Calculations on a Ga atom (bonded to 4 O; 3.45 Å from the defect) at interstitial H (charge -1; as H on metal; nearest metals Ga at 1.5 Å, Ga at 2.9 Å, Ga at 2.9 Å, Ga at 3.0 Å and Ga at 3.0 Å) in amorphous Ga2O3 with HSE06 on r2SCAN geometries (remark: such values missed their lab check; a learned potential made the glass; usually not the lowest form at this charge; includes a lasting rearrangement of the glass) yield a quadrupole coupling C_Q of ⁷¹Ga of -21.5 MHz.